DFT results

When a vacancy on the C sublattice neighboring a Mg dopant on a Si site in 4H-silicon carbide (No. 186) (on the hexagonal site of C and the quasi-cubic site of Si, net spin 0 μB at charge 0 and 1 μB at charge -1) is calculated with DD-r2SCAN (remark: such values missed their lab check), the structural relaxation energy of the q = 0 state from the atomic positions of the q = -1 state is 0.49 eV, the Huang–Rhys factor S for relaxation in charge state 0 from the geometry of charge state -1 is 10, the effective phonon energy at charge 0, 0/-1 configuration coordinate is 43 meV, the structural relaxation energy of the q = -1 state from the atomic positions of the q = 0 state is 0.45 eV, the Huang–Rhys factor S for relaxation in charge state -1 from the geometry of charge state 0 is 9.5 and the effective phonon energy at charge -1, 0/-1 configuration coordinate is 41 meV.
We ran HSE06 on an interstitial H atom neighboring a C dopant on an O site in monoclinic hafnium oxide (No. 14) (on the O site with 3 Hf neighbours at a mean 2.08 Å, net spin 0 μB at charge +3 and 1 μB at charge +2, in a metastable form at charge +3) (remark: it has rearranged away from the named sites; one charge is never the lowest (negative U); such values missed their lab check) and found that its structural relaxation energy of the q = +3 state from the atomic positions of the q = +2 state is 2.13 eV.